amorphous indium gallium zinc oxide with an atomic ratio of In:Ga:Zn = 2:1:2, Zn atom (bonded to 4 O; 2.69 Å from the defect) at an O vacancy holding one H (charge +1; as H on metal; the missing O was bonded to 1 Ga and 3 Zn; nearest metals Zn at 2.0 Å, Zn at 2.2 Å, Ga at 2.3 Å, Zn at 2.7 Å and Zn at 3.3 Å) / HSE06 on r²SCAN geometries (remark: such values missed their lab check; a learned potential made the glass) / quadrupole coupling C_Q of ⁶⁷Zn: -30.9 MHz
amorphous Ga-Zn oxide (Ga:Zn = 1:5), Zn atom (bonded to 4 O; 3.73 Å from the defect) at an O vacancy (charge 0; the missing O was bonded to 4 Zn; nearest metals Zn at 1.6 Å, Zn at 1.7 Å, Zn at 1.7 Å, Zn at 2.0 Å and Zn at 3.1 Å) / HSE06 on r²SCAN geometries (remark: such values missed their lab check; a learned potential made the glass) / quadrupole coupling C_Q of ⁶⁷Zn: 14.0 MHz
amorphous indium gallium zinc oxide with an atomic ratio of In:Ga:Zn = 4:1:1, Zn atom (bonded to 5 O at 2.03 to 2.15 Å), defect-free, quenched sample 7 / r2SCAN (remark: such values missed their lab check; a learned potential made the glass) / quadrupole coupling C_Q of ⁶⁷Zn: -18.3 MHz / field-gradient asymmetry η: 0.43
amorphous In-Zn oxide (In:Zn = 1:5), Zn atom (bonded to 4 O; 3.83 Å from the defect) at interstitial H (charge -1; as H on metal; nearest metals Zn at 1.6 Å, Zn at 1.7 Å, Zn at 2.9 Å, Zn at 3.2 Å and Zn at 3.2 Å) / LAK on r²SCAN geometries (remark: such values missed their lab check; a learned potential made the glass; usually not the lowest form at this charge; includes a lasting rearrangement of the glass) / quadrupole coupling C_Q of ⁶⁷Zn: 20.2 MHz
amorphous GaZnO_x (Ga/Zn = 1/2), Zn atom (bonded to 4 O; 3.97 Å from the defect) at an O vacancy holding one H (charge -1; as H on metal; the missing O was bonded to 1 Ga and 2 Zn; nearest metals Zn at 1.3 Å, Zn at 2.0 Å, Ga at 2.7 Å, Ga at 3.2 Å and Ga at 3.4 Å) / HSE06 on r²SCAN geometries (remark: such values missed their lab check; a learned potential made the glass; metals trap two of the electrons, and in HSE06 such forms are almost never as stable as charge +1) / quadrupole coupling C_Q of ⁶⁷Zn: 22.0 MHz
amorphous GaZnO_x (Ga/Zn = 2/1), Zn atom (bonded to 4 O at 1.90 to 2.25 Å), defect-free, quenched sample 6 / HSE06 on r²SCAN geometries (remark: such values missed their lab check; a learned potential made the glass) / quadrupole coupling C_Q of ⁶⁷Zn: 46.7 MHz
amorphous InZnO_x (In/Zn = 1/2), Zn atom (bonded to 4 O; 3.55 Å from the defect) at two interstitial H from a split H2 (charge 0; as one H on metal and a hydroxyl; the metals nearest to either H are Zn at 1.6 Å, Zn at 2.4 Å, Zn at 2.4 Å, Zn at 2.5 Å and In at 2.6 Å) / r2SCAN (remark: such values missed their lab check; a learned potential made the glass) / quadrupole coupling C_Q of ⁶⁷Zn: 41.6 MHz / field-gradient asymmetry η: 0.28
amorphous InZnO_x (In/Zn = 5/1), Zn atom (bonded to 3 O; to 4 O without the defect; 1.61 Å from the defect) at an O vacancy with one H 2.3 Å away (charge -1; as H on metal; the missing O was bonded to 1 In and 2 Zn; the metals nearest to the vacant site are Zn at 1.5 Å, Zn at 1.6 Å, In at 1.8 Å, In at 3.0 Å and In at 3.7 Å) / r2SCAN (remark: such values missed their lab check; a learned potential made the glass; it may ionize in a larger cell; metals trap two of the electrons, and in HSE06 such forms are almost never as stable as charge +1) / quadrupole coupling C_Q of ⁶⁷Zn: -14.4 MHz / field-gradient asymmetry η: 0.44
amorphous InZnO_x (In/Zn = 1/1), Zn atom (bonded to 4 O at 1.92 to 2.11 Å), defect-free, quenched sample 7 / HSE06 on r²SCAN geometries (remark: such values missed their lab check; a learned potential made the glass) / quadrupole coupling C_Q of ⁶⁷Zn: 25.2 MHz
amorphous InGaZnO4 with a low mass density of 5.24 g cm⁻³, Zn atom (with a share of the trapped electrons; neighbours O at 1.92 and 2.05 Å; H at 1.81 Å; nearest metal In at 2.54 Å; 1.25 Å from the defect) at an O vacancy with one H 2.5 Å away (charge -1; as H on metal; the missing O was bonded to 1 In and 2 Zn; the metals nearest to the vacant site are Zn at 1.2 Å, In at 1.9 Å, Zn at 2.8 Å, Ga at 3.1 Å and Ga at 3.4 Å) / r2SCAN (remark: such values missed their lab check; a learned potential made the glass; metals trap two of the electrons, and in HSE06 such forms are almost never as stable as charge +1) / quadrupole coupling C_Q of ⁶⁷Zn: -17.3 MHz / field-gradient asymmetry η: 0.82
amorphous indium gallium zinc oxide with an atomic ratio of In:Ga:Zn = 1:3:6, Zn atom (bonded to 4 O at 1.96 to 2.04 Å), defect-free, quenched sample 7 / HSE06 on r²SCAN geometries (remark: such values missed their lab check; a learned potential made the glass) / quadrupole coupling C_Q of ⁶⁷Zn: -16.3 MHz
amorphous In-Ga-Zn oxide (In:Ga:Zn = 2:1:3), Zn atom (bonded to 4 O; 3.48 Å from the defect) at an O vacancy (charge +2; the missing O was bonded to 2 In and 2 Zn; nearest metals In at 2.4 Å, In at 2.4 Å, Zn at 2.6 Å, Zn at 3.4 Å and Zn at 3.5 Å) / r2SCAN (remark: such values missed their lab check; a learned potential made the glass) / quadrupole coupling C_Q of ⁶⁷Zn: 27.2 MHz / field-gradient asymmetry η: 0.33
amorphous In-Ga-Zn oxide (In:Ga:Zn = 1:3:2), Zn atom (bonded to 4 O; 3.81 Å from the defect) (the lower in coupling of 2 such) at an O vacancy (charge 0; the missing O was bonded to 2 Ga and 1 Zn; nearest metals Ga at 1.5 Å, Ga at 1.6 Å, Zn at 1.9 Å, Ga at 3.5 Å and Zn at 3.5 Å) / LAK on r²SCAN geometries (remark: such values missed their lab check; a learned potential made the glass) / quadrupole coupling C_Q of ⁶⁷Zn: -27.1 MHz
amorphous In-Zn oxide (In:Zn = 1:3), Zn atom (bonded to 4 O at 1.98 to 2.05 Å) (the higher in coupling of 2 such), defect-free, quenched sample 7 / r2SCAN (remark: such values missed their lab check; a learned potential made the glass) / quadrupole coupling C_Q of ⁶⁷Zn: 29.4 MHz / field-gradient asymmetry η: 0.21
amorphous In-Ga-Zn oxide (In:Ga:Zn = 5:1:6), Zn atom (bonded to 4 O; 2.58 Å from the defect) at an O vacancy (charge +2; the missing O was bonded to 4 Zn; nearest metals Zn at 2.5 Å, Zn at 2.6 Å, Zn at 2.6 Å, Zn at 2.9 Å and Zn at 3.0 Å) / r2SCAN (remark: such values missed their lab check; a learned potential made the glass) / quadrupole coupling C_Q of ⁶⁷Zn: 33.7 MHz / field-gradient asymmetry η: 0.26
amorphous GaZnO_x (Ga/Zn = 1/1), Zn atom (bonded to 4 O; 3.36 Å from the defect) at an O vacancy holding one H (charge -1; as H on metal; the missing O was bonded to 2 Ga and 1 Zn; nearest metals Zn at 1.7 Å, Ga at 1.7 Å, Ga at 2.1 Å, Zn at 3.4 Å and Ga at 3.5 Å) / HSE06 on r²SCAN geometries (remark: such values missed their lab check; a learned potential made the glass; metals trap two of the electrons) / quadrupole coupling C_Q of ⁶⁷Zn: 27.5 MHz
amorphous indium gallium zinc oxide with an atomic ratio of In:Ga:Zn = 1:1:2, Zn atom (bonded to 4 O; 3.52 Å from the defect) at an O vacancy holding one H (charge -1; as H on metal; the missing O was bonded to 1 In, 1 Ga and 2 Zn; nearest metals In at 2.0 Å, Zn at 2.0 Å, Zn at 2.1 Å, Ga at 2.2 Å and Zn at 3.4 Å) / LAK on r²SCAN geometries (remark: such values missed their lab check; a learned potential made the glass; metals trap two of the electrons, and in HSE06 such forms are almost never as stable as charge +1) / quadrupole coupling C_Q of ⁶⁷Zn: 16.3 MHz
amorphous InZnO_x (In/Zn = 2/1), Zn atom (bonded to 5 O; 3.07 Å from the defect) at interstitial H (charge +1; as a hydroxyl; nearest metals Zn at 2.4 Å, In at 2.5 Å, Zn at 2.5 Å, In at 2.9 Å and Zn at 3.1 Å) / r2SCAN (remark: such values missed their lab check; a learned potential made the glass; the sign means little, as η is near 1) / quadrupole coupling C_Q of ⁶⁷Zn: -16.9 MHz / field-gradient asymmetry η: 0.92